First-principles data

compound, space group, case, experiment, theory, result
scheelite-type SrWO4, -, "W-site vanadium, 1 in 4", -, r²SCAN, lattice parameter along the a axis 5.412 Å; length of lattice vector c 12.02 Å; average distance from the dopant site to its 4 nearest neighbors 1.723 Å; relative change in volume per atom -0.561 %
SiO2, C2/c, -, -, r²SCAN, lattice parameter along the a axis 8.920 Å; b-axis lattice constant 4.859 Å; length of lattice vector c 8.695 Å
Zn6S3SeTe2, Pmm2, -, -, PBEsol, lattice parameter along the a axis 4.007 Å; b-axis lattice constant 4.007 Å; length of lattice vector c 16.82 Å
RbScO2, P63/mmc, -, "a = 3.25, c = 12.79 Å (β, X-ray diffraction)", PBE, lattice parameter along the a axis 3.279 Å; length of lattice vector c 12.87 Å; density ρ 4.504 g/cm^3; mean nearest-neighbour distance 2.348 Å; minimum interatomic distance 2.179 Å
TiVO4, Cmmm, -, -, PBE, lattice parameter along the a axis 6.513 Å; b-axis lattice constant 6.573 Å; length of lattice vector c 2.901 Å; density ρ 4.353 g/cm^3; mean nearest-neighbour distance 1.934 Å; minimum interatomic distance 1.925 Å
LiCuO, C2/m, -, -, PBE, lattice parameter along the a axis 6.019 Å; b-axis lattice constant 5.993 Å; length of lattice vector c 8.472 Å
TlI, Fm-3m, -, -, PBE, lattice parameter along the a axis 7.112 Å
HfTi2VO8, Cmm2, -, -, r²SCAN, lattice parameter along the a axis 6.487 Å; b-axis lattice constant 6.575 Å; length of lattice vector c 6.072 Å